Computed values

When NiSb2Se6 [C2/m] is calculated with r²SCAN+rVV10, the mean distance from the Sb site to its 7 nearest neighbours is 2.928 Å.
We ran r2SCAN meta-GGA on PdPt2SbTe [P21/m] and found that its mean distance from the Sb site to its 7 nearest neighbours is 2.771 Å.